Simulation summary

LiSmO2 in P21/c was studied in r2SCAN meta-GGA, where its theoretical density equals 6.66 g/cm^3 and its E_hull (compound itself excluded from the hull) equals -10 meV atom⁻¹. In the lab, it shows a density of 6.64 g/cm³ (δ, powder, from unit cell). Within r2SCAN meta-GGA, BaYZn3GaO7 in P63mc is found to have a K0 of 129 GPa. Within r²SCAN+rVV10, Pd3Se2 in R32, rhombohedral is found to have a modulus of rigidity (G) of 33 GPa and a tensile modulus of 90 GPa. Within r2SCAN meta-GGA, a (10-14) slab of BiNaTe2 in R-3m, rhombohedral is found to have a surface energy σ of 0.24 J/m^2. Within r2SCAN meta-GGA, a (101) slab of LiGeBO4 in I-4, tetragonal (remark: may be polar) is found to have a surface energy σ of 1.24 J/m^2. The (010) surface of Mg2PN3 in Cmc21 was studied in r2SCAN meta-GGA, where its surface energy σ equals 1.64 J/m^2. A (114) slab of Ni2ZrB2 in I4/mmm, tetragonal (non-spin-polarized) was studied in r2SCAN meta-GGA, where its surface energy σ equals 2.65 J/m^2. Within r2SCAN meta-GGA, CaCs2Br4 in I4/mmm, tetragonal is found to have a K0 of 16 GPa. Within r2SCAN meta-GGA, a (10-12) slab of PdLiSi in P63/mmc, hexagonal is found to have a surface energy σ of 0.85 J/m^2. A (011) slab of V3RbO8 in P21/m, monoclinic was studied in r2SCAN meta-GGA, where its surface energy σ equals 0.32 J/m^2. Cd11PtC12N24 in C2/m, monoclinic was studied in B3LYP, where its calculated E_gap equals 2.28 eV. Within HSE06 hybrid DFT, wurtzite-stannite HgCu2SiSe4 is found to have a valence-band Nv*K* at the HSE06 level of 0.9, a hole mass mh along the lowest-mass direction with the HSE06 hybrid functional of 0.41 m₀, a mh* in the heaviest direction (HSE06) of 1.38 m₀, a smallest HSE06 direct gap between the top two valence bands near the band edge of 0.07 eV, an assured hole Fermi surface complexity factor (HSE06) of 0.9 and an assured HSE06 hole DOS effective mass of 0.71 m₀.